Zr$_{2}$Si (10$\bar{1}$0) (P$\bar{6}$2m, No. 189), film thickness 12.7 Å; HSEsol; work function 3.61 eV
beta′-Mg$_{9}$Si$_{5}$, point defect Zn$_{\mathrm{Mg}}$ (4-fold site), on 1 of 18 sublattice sites; r2SCAN meta-GGA; lattice constant a 7.095 Å; lattice constant c 12.26 Å; mean distance from the doped site to its 4 nearest neighbours 2.638 Å; change in volume per atom -1.424 %
FePt3Ga (C2/c), (010) surface, 7.2 Å film; GGA-PBEsol; surface energy 2.19 J/m²
Ga$_{2}$Ru$_{3}$V$_{3}$ (11$\bar{2}$0) (R3m, No. 160), film thickness 4.2 Å; HSE06 hybrid DFT; density of states within about 0.2 eV of the Fermi level 0.427 states/eV per atom
CsTl2NbTe4 (I-42m), (100) surface, 12.3 Å film; HSE06 hybrid DFT; surface energy 0.12 J/m²
Ga$_{2}$Pd$_{3}$Ba (P6/mmm, No. 191); HISS; density of states within about 0.4 eV of the Fermi level 0.225 states/eV per atom
ZnCu$_{4}$Zr (F$\bar{4}$3m, No. 216), point defect Cu$_{\mathrm{Zr}}^{0}$, 24-atom simulation cell; GGA-PBEsol; density of states within about 0.4 eV of the Fermi level 0.454 states/eV per atom
Zr2Ti3Ge4 (P21/c), (010) surface, 13.8 Å film; GGA-PBEsol; work function 3.42 eV
Sn$_{2}$GeS$_{2}$Se$_{4}$ (C2/m, No. 12), freestanding sheet, 1-layer slab; r²SCAN+D3(BJ); electron affinity 5.46 eV
InAl4P4As (R3m); r2SCAN meta-GGA; calculated widest gap near the Fermi level 1.555 eV; calculated gap between filled and empty levels 1.555 eV
NiK$_{2}$F$_{6}$ (110) (Fm$\bar{3}$m, No. 225), film thickness 5.7 Å; HSE06 hybrid DFT; calculated band gap 4.81 eV
BiSc$_{5}$Se$_{4}$ (Immm, No. 71); r2SCAN meta-GGA; formation energy -1.59 eV per atom